DFT results

V<sub>4</sub>MnAl (P4/mmm), (110) face, 8.4 Å film / r2SCAN meta-GGA / density of states within about 0.2 eV of the Fermi level 0.997 states/eV per atom